DFT results

SiH₃CH₃* on Ni/Si-terminated NiSi(111) bearing 1.9 pre-adsorbed N,N′-dimethylacetamidinate (Me-amd) ligands per nm², 1.54 nm² cell, Me-amd: N,N'-dimethylacetamidinate by rev-vdW-DF2 (remark: this method missed its lab check on clean surfaces; the clean surface's cell may differ in width) → E_ads − E_ads(clean surface), positive if weaker 0.00 eV
aqueous Si(OH)₂F-OSiH₃ + HF₂⁻ reaction (Si–O cleavage, SiO₂ cluster model), 4 further explicit waters, etchant at 1 mol/L, associative path by ωB97M-V/SMD//B3LYP-D4 (remark: this method missed its lab check; in ωB97M-V/SMD it lies below a neighboring minimum, so is no barrier from that side) → free energy of the hydrogen-transfer transition state TS2 with respect to the isolated reactants at 25 °C 26.9 kJ/mol
RuCl2(CO)3 adsorbed on Al-terminated RuAl(100) precovered with 3.7 C2H5 per nm², 1.07 nm² cell by rev-vdW-DF2 (remark: this method missed its lab check on clean surfaces; the layer rearranges into a higher form than its reference, and a lower one may exist) → ΔE_ads (negative for stable adsorption) -3.49 eV
clean Co(0001), ordered monolayer of the amine C10H6F17N (R-NH2 → RNH2*, R = 1H,1H,2H,2H-perfluorodecyl), 3.81 molecules per nm², 2 per cell by BEEF-vdW on rev-vdW-DF2 geometries (remark: not checked against measurements; uncertain by about 0.2 μB) → spin moment change Δm_s of the FM slab on coating -0.3 μB per molecule
bare α-Al2O3(1-102), ordered monolayer of the sulfonic acid C4H10O3S (R-SO3H → RSO3* + H*, R = butyl, H* on a surface anion), 2.74 molecules per nm², 2 per cell by rev-vdW-DF2 (remark: this kind of calculation missed its lab check; such tilts were far too large) → average tilt of the tails away from the perpendicular to the surface 63.5 deg
Si3Ge (P-4m2) with Ga on 0.694% of the Si sites (2.5×10²⁰ cm⁻³), ordered alloy, periodic array of neutral dopants, site beside 2 Si and 2 Ge, at the undoped r2SCAN lattice, site symmetry mm2, no spin-orbit coupling by TASK on r²SCAN geometries (remark: not checked against measurements; another form is close in energy, and other methods may prefer it) → E_VBM − E_F 0.171 eV, CBM position above E_F 0.884 eV
reaction intermediate of IrCl₃ + SiH₂Cl₂ → IrH(SiHCl₂)Cl₃ (oxidative addition, gas phase), triplet, with both the old and the new bonds by ωB97X-D3(BJ) → d(Si–H) for the bond broken by the reaction 1.67 Å, bond order (Mayer) of the Si–H bond broken on going from reactants to products 0.52, Ir–Si distance (bond formed in the reaction) 2.31 Å, MBO of the Ir–Si bond that forms in the reaction 0.67, Ir–H distance (bond formed in the reaction) 1.73 Å, MBO of the Ir–H bond that forms in the reaction 0.41
amorphous oxide of In and Zn in the atomic ratio 1:1, Zn atom (neighbours O at 1.93, 2.00, 2.01 and 2.05 Å; nearest metal Zn at 3.02 Å), defect-free, quenched sample 6 by r²SCAN ΔSCF (remark: not checked against measurements; a learned potential made the glass) → Zn 2p core-level binding energy shift relative to the Zn average in the defect-free film 0.23 eV
Mo on W's site in free-standing monolayer WS2 (2H) under 2% biaxial compression by rev-vdW-DF2 (remark: not checked against measurements) → neutral-defect formation energy versus bcc Mo and bcc W -0.21 eV
P_Si–H complex near the SiO₂/Si(001) interface (model 3), 3.4 Å into the Si from interface 1 by HSE06 (remark: one site in one model; this method missed its lab check) → A_iso(P3̄1) at the site of maximum spin density, q = +1 462.8 MHz
Ga-substituted polar orthorhombic ZrO₂ with Ga on 12.5% of cation sites and 3.12% of the O sites vacant to compensate it, (111) film at 0% biaxial strain, one quasi-random Zr28Ga4O62 cell, single domain, axis 1 the long one and 3 along the polarization as counted from fluorite by PBEsol (remark: not checked against measurements; the polar phase is strongly distorted) → d33,f (clamped film, out-of-plane) -2.28 pm/V
(0001)-oriented β-Si₃N₄ with 6.0 NH₂ and 6.0 NH surface species per nm², band of the Si-N stretch of NH2 bonded to Si (mixed with the motion of the slab's own bonds; 6 modes per cell) at the reacting site before the step N-MoF5* + NH3 → N-MoF4(NH2)* + HF (earlier: MoF6 binds at N-H and loses F as HF; one surface proton had also moved), 1.5 nm² cell by r²SCAN+rVV10 (remark: such values missed their lab check in r2SCAN+rVV10; less sure, as it couples to atoms that were held) → harmonic wavenumber of the lowest mode in the band 858 cm^-1, position of the band's highest-lying mode in the harmonic approximation 895 cm^-1, vibrational wavenumber (harmonic, probing field normal to the surface) 879 cm^-1, harmonic wavenumber for an electric field parallel to the surface 868 cm^-1
clean GaN(101̄0), C atom (bonded to 2 H, C and S) of intact adsorbed EtSH, coverage 1.01 per nm² by PBEsol ΔSCF on r²SCAN+rVV10 geometries (remark: not checked against measurements; at best metastable, as a reacted form is lower) → C 1s CLS relative to C bonded to 2 H, C and S in gas-phase ethanethiol -0.54 eV
amorphous oxide of In and Zn in the atomic ratio 1:5, O atom (bonded to 1 In and 3 Zn; 3.91 Å from the defect) at interstitial H (charge -1; as H on metal; nearest metals Zn at 1.7 Å, Zn at 1.7 Å, Zn at 2.1 Å, Zn at 2.6 Å and In at 3.1 Å) by r2SCAN (remark: such values missed their lab check; a learned potential made the glass; usually not the lowest form at this charge; the sign means little, as η is near 1) → ¹⁷O quadrupole coupling constant (C_Q) -2.12 MHz, quadrupolar asymmetry 0.90
amorphous oxide with a metal composition of In:Ga:Zn = 1:4:1, O atom (bonded to 3 Ga at 1.86 to 1.90 Å), defect-free, quenched sample 8 by r2SCAN (remark: such values missed their lab check; a learned potential made the glass) → ¹⁷O quadrupole coupling constant (C_Q) 4.82 MHz, quadrupolar asymmetry 0.39
the reaction Ta((CH3)3CN)(HN(CH3)2)N* → Ta((CH3)3CN)N* + HN(CH3)2* on N-terminated ε-TaN(10-11) by r²SCAN+rVV10//rev-vdW-DF2 (remark: the same calculation in rev-vdW-DF2 missed its lab check; the barrier may be far too high, as the path may not begin at the reactant's lowest pose; the saddle is mainly another motion than the bond's breaking) → reaction barrier measured from the adsorbed reactant 1.35 eV
reaction Ir(EtCp)(chd)* → Ir(EtCp)* + chd* on Ir(111) precovered with 7.4 O per nm², 1.61 nm² cell, chd: 1,3-cyclohexadiene by r²SCAN+rVV10//rev-vdW-DF2 (remark: the same calculation in rev-vdW-DF2 missed its lab check on clean surfaces' barriers; any barrier to entering the layer is left out; DFT didn't follow the whole path) → transition-state energy relative to the gas-phase reactant -0.24 eV
V_Ga near the SiO₂/GaN interface on the polar faces of GaN, 0.6 Å into the GaN from interface 1, the Ga face, (0001), of GaN against SiO2, at a site bonded to 3 N + 1 O by HSE06 (remark: one site in one model; a metastable level; a nearby site is lower; a lower state of another sort isn't counted; includes a wider rearrangement of the stack; this method missed its lab check) → thermodynamic charge transition level ε(-1/-2) referenced to the GaN valence band maximum 2.04 eV, CTL (-1/-2) depth below the GaN CBM 1.17 eV, (-1/-2) charge transition level above the a-SiO₂ VBM 3.07 eV, (-1/-2) charge transition level below the CBM of amorphous SiO₂ 4.40 eV
wurtzite ZnO(101̄0) fluorinated to 11.9 F/nm², surface Zn atom (bonded to F, and to C of the adsorbate; 0.4 Å above the adsorbate-free surface's top heavy atom) beside reacted GaMe3 (split into C2H6Ga (on F and O) and CH3 (on Zn)), coverage 0.75 per nm² by HSE06 ΔSCF on r²SCAN+rVV10 geometries (remark: its lab check passed, but had no case like this; the surface is metastable, as it has a lower form; other products may be lower) → Zn 2p3/2 BE shift from the substrate signal 1.28 eV
cobalt disilicide (Fm3̄m), fluorite-type structure, in shear on (111) along [1-10], other stresses relaxed by RPBE (remark: past the first instability in r2SCAN) → shear component of the Cauchy stress at an imposed shear strain of 35% 16.7 GPa, shear component of the Cauchy stress at an imposed shear strain of 35.9% 16.5 GPa, shear component of the Cauchy stress at an imposed shear strain of 36.8% 15.9 GPa, shear component of the Cauchy stress at an imposed shear strain of 38.5% 14.5 GPa
H₂_ads + F_ads -> HF_ads + H_ads on Mo₅Si₃(110) (Si-terminated) by harmonic transition-state theory on RPBE//rev-vdW-DF2 (remark: DFT didn't follow the whole path) → log10 of the forward reaction rate per site in s⁻¹ at unit coverages and 200 °C -1.1, log10 of the forward reaction rate per site in s⁻¹ at unit coverages and 300 °C 0.9, log10 of the forward reaction rate per site in s⁻¹ at unit coverages and 400 °C 2.3, log10 of the reverse rate coefficient in s⁻¹ per surface site at 300 °C, for unit coverages of the reacting species 7.0
a-InGaZnO₄ with OH coverage of 6.9 nm⁻², Si atom (in a molecule with no bond to the surface; bonded to 3 H and N) of intact adsorbed SiH3(NiPr2), coverage 0.86 per nm² by PBEsol ΔSCF on r²SCAN+rVV10 geometries (remark: not checked against measurements; one small patch, and a learned potential made the glass; the surface is metastable, as it has a lower form) → Si 2p3/2 CLS (reference: Si bonded to 3 H and N in SiH₃(NiPr₂) gas) -0.79 eV
wurtzite cadmium selenide (P6₃mc), F interstitial by r²SCAN+rVV10 → Q_Bader(F), q = +1 -0.77 e
clean TiC(100) surface with an adsorbed Pt_4 cluster, lowest form found, unreacted with the surface by r²SCAN+rVV10 (remark: this method missed its lab check) → −E_form per atom of the adsorbed cluster, relative to isolated adatoms (positive = stable) 0.52 eV, E_detach (one atom to an isolated adatom) 0.69 eV, energy per atom relative to the bulk metal 0.74 eV, cohesive energy per atom of the adsorbed cluster, including its bonding to the surface, vs. free atoms (positive = bound) 5.37 eV, fragmentation energy into adsorbed clusters of 2 and 2 atoms 0.97 eV